compound & symmetry & system & method & remark & result \\
\hline
cubic BAs & F-43m & - & Meep, on r2SCAN with the gap of HSE06 & - & wire-grid PER at 193 nm 31.9 dB; wire-grid transmittance T at λ = 193 nm 41 % \\
Ca3Pd2O6 & C2/c & gap: HSE06, wavelength: 193, period: 100, width: 30, height: 150 & an index that was given by hand & with an index that was given by hand & wire-grid PER at 193 nm 49.6 dB; wire-grid transmittance T at λ = 193 nm 27 %; film n at 193 nm 2.21; thin-film extinction coefficient (k) at λ = 193 nm 1.21 \\
SrCaSbBr & R3m & - & Meep, on r2SCAN with the gap of HSE06 & - & wire-grid PER at 193 nm 21.6 dB; wire-grid transmittance T at λ = 193 nm 27 % \\
Sr$_{4}$Mg$_{8}$In$_{3}$Ga$_{3}$Al$_{2}$N$_{16}$ & Cm & - & Meep, on r2SCAN with the gap of HSE06 & - & wire-grid PER at 193 nm 40.2 dB; wire-grid transmittance T at λ = 193 nm 29 % \\
GaGeNbO$_{6}$ & P4$_{2}$nm & - & Meep, on r2SCAN with the gap of HSE06 & - & wire-grid PER at 193 nm 30.0 dB; wire-grid transmittance T at λ = 193 nm 27 % \\
Ba$_{4}$CaTiNb$_{2}$O$_{12}$ & Fd-3m & - & Meep, on r2SCAN with the gap of HSE06 & - & wire-grid PER at 193 nm 46.8 dB; wire-grid transmittance T at λ = 193 nm 28 % \\
orthorhombic NaTaO$_{3}$ & Pnma & gap: HSE06, wavelength: 193, period: 100, width: 30, height: 150 & an index that was given by hand & with an index that was given by hand & wire-grid PER at 193 nm 53.4 dB; wire-grid transmittance T at λ = 193 nm 27 %; film n at 193 nm 2.22; thin-film extinction coefficient (k) at λ = 193 nm 1.19 \\
ZnTa$_{2}$O$_{6}$ & Pbcn & - & Meep, on r2SCAN with the gap of HSE06 & - & wire-grid PER at 193 nm 37.6 dB; wire-grid transmittance T at λ = 193 nm 16 % \\
Ca$_{2}$Hf$_{3}$Ti$_{3}$O$_{14}$ & C2/c & - & Meep, on r2SCAN with the gap of HSE06 & - & wire-grid PER at 193 nm 24.7 dB; wire-grid transmittance T at λ = 193 nm 34 % \\
SrBi$_{2}$O$_{4}$ & R-3m & gap: G0W0, wavelength: 193, period: 100, width: 30, height: 150 & Meep, on r2SCAN with the gap of G0W0@r2SCAN & - & wire-grid PER at 193 nm 34.4 dB; wire-grid transmittance T at λ = 193 nm 29 % \\
Tl$_{3}$PO$_{4}$ & P6$_{3}$ & gap: HSE06, wavelength: 193, period: 100, width: 30, height: 150 & Meep, on r2SCAN with the gap of HSE06 & - & wire-grid PER at 193 nm 25.7 dB; wire-grid transmittance T at λ = 193 nm 28 % \\
CaY4ReIr2AlH24 & R3m & - & Meep, on r2SCAN with the gap of HSE06 & - & wire-grid PER at 193 nm 37.1 dB; wire-grid transmittance T at λ = 193 nm 23 % \\
rhombohedral Sb & R-3m & - & Meep, on r2SCAN+rVV10 & - & wire-grid PER at 193 nm 7.7 dB; wire-grid transmittance T at λ = 193 nm 25 % \\
α-MnS & Fm-3m & gap: G0W0, wavelength: 193, period: 100, width: 30, height: 150 & Meep, on r2SCAN with the gap of VASP's G0W0@r2SCAN & - & wire-grid PER at 193 nm 34.6 dB; wire-grid transmittance T at λ = 193 nm 25 % \\
GaSb$_{3}$O$_{6}$ & P2$_{1}$ & - & Meep, on r2SCAN+rVV10 with the gap of HSE06 & - & wire-grid PER at 193 nm 43.4 dB; wire-grid transmittance T at λ = 193 nm 28 % \\
Ti$_{4}$GeN$_{3}$ & P6$_{3}$/mmc & - & Meep, on r2SCAN+rVV10 & - & wire-grid PER at 193 nm 26.0 dB; wire-grid transmittance T at λ = 193 nm 29 % \\
LiSr$_{4}$Mg$_{7}$ON$_{7}$ & P3m1 & - & Meep, on r2SCAN with the gap of HSE06 & - & wire-grid PER at 193 nm 43.1 dB; wire-grid transmittance T at λ = 193 nm 28 % \\
Fe$_{2}$CrTi$_{2}$O$_{8}$ & Pc & - & Meep, on r2SCAN+U with the gap of HSE06 & - & wire-grid PER at 193 nm 37.0 dB; wire-grid transmittance T at λ = 193 nm 27 % \\
ZnIn$_{2}$SnN$_{4}$ & Pmn2$_{1}$ & gap: HSE06, wavelength: 193, period: 100, width: 30, height: 150 & an index that was given by hand & a lower bound, with an index that was given by hand & wire-grid PER at 193 nm 64.4 dB \\
MgIn$_{3}$ON$_{3}$ & Pmc2$_{1}$ & - & Meep, on r2SCAN+rVV10 with the gap of HSE06 & - & wire-grid PER at 193 nm 47.3 dB; wire-grid transmittance T at λ = 193 nm 28 % \\
Na$_{3}$Se$_{4}$ & C2 & gap: HSE06, wavelength: 193, period: 100, width: 30, height: 150 & Meep, on r2SCAN with the gap of HSE06 & - & wire-grid PER at 193 nm 26.3 dB; wire-grid transmittance T at λ = 193 nm 30 % \\
Ge$_{3}$SiH$_{4}$ & P3m1 & - & Meep, on r2SCAN+rVV10 with the gap of HSE06 & - & wire-grid PER at 193 nm 27.5 dB; wire-grid transmittance T at λ = 193 nm 28 % \\
NaPt$_{2}$S$_{3}$ & R-3m & - & Meep, on r2SCAN with the gap of HSE06 & - & wire-grid PER at 193 nm 48.6 dB; wire-grid transmittance T at λ = 193 nm 28 % \\
CaSb2O4 & C2/m & gap: HSE06, wavelength: 193, period: 100, width: 30, height: 150 & Meep, on r2SCAN with the gap of HSE06 & - & wire-grid PER at 193 nm 33.8 dB; wire-grid transmittance T at λ = 193 nm 30 % \\